Task: estimate the r2SCAN ΔSCF on r2SCAN+rVV10 geometries result for a surface Mo atom (bonded to H and 10 Mo, and to C of the adsorbate; level with the adsorbate-free surface's top heavy atom) beside the adsorbed product of the step Et* → CH2=CH2* + H* (earlier: Et is adsorbed alone) on adsorbate-free Mo (110) facet (areal coverage of 0.89 per square nanometer) (remark: the product may have lower forms).
Answer: core-level Mo 3d5/2 binding energy (from the Fermi level, calibrated to one measured line) 227.73 eV, core-level Mo 3d5/2 binding-energy shift (relative to the substrate's own line) -0.17 eV, initial-state part of the Mo 3d5/2 shift (relative to the substrate's own line) -0.04 eV and final-state (screening) part of the Mo 3d5/2 shift (relative to the substrate's own line) -0.13 eV